Simulation summary

Mn6Ru2Ag (I4/mmm); r2SCAN; mean atomic volume: 14.4 Å3/atom
LiWO2 (F-43m); r2SCAN; enthalpy of formation: -1.89 eV/atom
Cu2ZnSiTe4 (I-42m, no. 121); HSE06+D3; mean atomic volume: 25.5 Å3/atom
Cu2ReCl6 (R-3, no. 148); r²SCAN+rVV10; net magnetic moment μ: 0.00 μB per atom
Re4CoB (I422); r2SCAN; net magnetic moment μ: 0.00 μB per atom
Cs2AgF (R-3m); r2SCAN; D_calc: 4.37 g/cm3; formation energy ΔEcp relative to the most competing phases: 136 meV atom⁻¹; energy of cohesion: 2.57 eV/atom
half-Heusler MgCuSn; PBE; net magnetic moment μ: 0.00 μB per atom
CrRuCl6 (C2, no. 5), double counting: following, kelvin: 600; PBEsol+DMFT at 600 K; share of the density of states projected onto magnetic ions at the poorer edge of that gap: 74 %